Simulation summary

Crystal	Case	Theory	Remark	Stable charge with the Fermi level at the VBM of amorphous HfO2 [e]	Stable charge with the Fermi level at the CBM of amorphous HfO2 [e]
interstitial O near the interface of amorphous HfO2 on amorphous SiO2	6.0 Å into the amorphous HfO2 from interface 1, bonded to 2 O at charge +2, bonded to 3 Hf at charge -2	HISS	one site in one model; shallow levels aren't counted; includes a wider rearrangement of the stack; the defect moves or rebonds away from this site; its depth differs with its charge	2	-2